Simulation summary

Within r2SCAN, VZn$_{2}$ [P6$_{3}$/mmc] is found to have a calculated band gap E$_{g}$ of 0.00 eV.

FeSeS [Pbca] was studied in r²SCAN+rVV10, where its atomic volume equals 14.6 Å³/atom.

C$_{29}$H$_{4}$ [P$\bar{1}$] (carriers: holes) was studied in HSE06 with spin-orbit coupling where it matters, averaged at 300 K, where its average hole effective mass (HSE06) equals 0.16 m₀.

Within r²SCAN with the gap of HSE06, with independent particles, CdN$_{2}$Ti [Pna2$_{1}$] is found to have a film k at 248 nm of 1.54 and a film refractive index at 248 nm of 2.97.